Task: estimate the PBEsol+U result for BaMgOS (P63mc, No. 186).
Answer: mean electron effective mass 0.30 m_e

Q: What does GGA-PBEsol give for Na2SrSnCl6 (R3, No. 146)?
A: The mean electron effective mass is 1.36 m_e.

Task: estimate the TASK result for K2Au2Se3S (Amm2, No. 38).
Answer: mean electron effective mass 0.80 m_e

Task: estimate the BLYP+D3(BJ) result for Rb2PBr5 (I4mm).
Answer: mean electron effective mass 0.62 m_e